CsRbO in Pnma
functional: DFT-HSE06
calculated bandgap: 3.58 eV